DFT results

At the r2SCAN+rVV10 level, a neutral vacancy on the Cr sublattice (VCr) in 1T-CrSe$_2$ (Cr-rich) shows a formation energy of 4.3 eV. According to r2SCAN meta-GGA, a neutral vacancy on the Au sublattice (VAu) in SrAuIn (space group No. 62) (Au-rich) has a formation energy of 1.7 eV. According to r2SCAN+rVV10, a neutral vacancy on the Sn sublattice (VSn) in SnTe (space group No. 62) (Sn-rich) has a formation energy of 1.1 eV. According to r2SCAN meta-GGA, a neutral vacancy on the Ni sublattice (VNi) in D022 TaNi$_3$ (site 2b at 0 0 0.5, Ni-rich) has a formation energy of 1.6 eV. According to r2SCAN meta-GGA, a neutral vacancy on the Ir sublattice (VIr) in IrAg$_2$Zn$_3$ (space group No. 65) (Ir-rich) has a formation energy of 0.9 eV. According to r2SCAN+U, a neutral vacancy on the Cr sublattice (VCr) in NiCr$_2$O$_4$ (space group No. 46) (site 4a at 0 0 0.5, Cr-rich) has a formation energy of 6.5 eV. At the r2SCAN meta-GGA level, a neutral Ba vacancy in Ba2Mg12Al5 (space group R-3m) (Ba-rich) shows a formation energy of 2.8 eV. At the r2SCAN+rVV10 level, a neutral vacancy on the As sublattice (VAs) in orthorhombic SiAs$_2$ (site 4h at 0.1 0.61 0.5, As-rich) shows a formation energy of 2.0 eV. At the r2SCAN meta-GGA level, a neutral S vacancy in Ta3S5 (space group P1) (site 1a at 0.9 0.55 0.3, S-rich) shows a formation energy of 3.3 eV. According to r2SCAN meta-GGA, a neutral vacancy on the Mo sublattice (VMo) in MoNiP$_8$ (space group No. 163) (Mo-rich) has a formation energy of 3.4 eV. According to r2SCAN meta-GGA, a neutral vacancy on the vanadium sublattice (v$_{\mathrm{V}}$) in L12 VPd$_3$ (V-rich) has a formation energy of 1.6 eV. At the r2SCAN meta-GGA level, a neutral vacancy on the O sublattice (VO) in SrHfO$_3$ (space group No. 62) (site 4c at 0.48 0.25 0.57, O-rich) shows a formation energy of 7.2 eV. According to r2SCAN meta-GGA, a neutral vacancy on the B sublattice (VB) in YNi$_2$B$_2$C (space group No. 139) (B-rich) has a formation energy of 2.2 eV. According to r2SCAN meta-GGA, a neutral vacancy on the Si sublattice (VSi) in HfFeSi (space group No. 62) (Si-rich) has a formation energy of 3.7 eV. At the r2SCAN meta-GGA level, a neutral Y vacancy in CrB-type YGe (space group Cmcm) (Y-rich) shows a formation energy of 3.2 eV. At the r2SCAN+rVV10 level, a neutral Cd vacancy in MgCdTe2 (space group P-4m2) (Cd-rich) shows a formation energy of 3.3 eV. According to r2SCAN meta-GGA, a neutral vacancy on the Y sublattice (VY) in M-YTaO$_4$ (Y-rich) has a formation energy of 15.2 eV. According to r2SCAN meta-GGA, a neutral Cu vacancy in MgCu2 (space group P63/mmc) (site 2a at 0 0 0, Cu-rich) has a formation energy of 1.0 eV. According to r2SCAN meta-GGA, a neutral vacancy on the Si sublattice (VSi) in MnP-type PdSi (space group No. 62) (Si-rich) has a formation energy of 0.6 eV. According to r2SCAN meta-GGA, a neutral vacancy on the Ag sublattice (VAg) in orthorhombic Ag$_2$SO$_4$ (space group No. 70) (Ag-rich) has a formation energy of 0.8 eV. At the r2SCAN meta-GGA level, a neutral Ni vacancy in hcp Ni (space group P63/mmc) (Ni-rich) shows a formation energy of 1.4 eV. Experimentally, Ni (Fm-3m) has a vacancy formation energy of 1.8 eV (positron annihilation). According to r2SCAN meta-GGA, a neutral vacancy on the Al sublattice (VAl) in GaAlAsP (space group No. 160) (Al-rich) has a formation energy of 4.6 eV. At the r2SCAN+rVV10 level, a neutral Pd vacancy in Ca2PdGa (space group R3m) (Pd-rich) shows a formation energy of 1.9 eV. According to r2SCAN meta-GGA, a neutral vacancy on the Zr sublattice (VZr) in ZrNi$_2$Si$_2$ (space group No. 139) (Zr-rich) has a formation energy of 4.5 eV.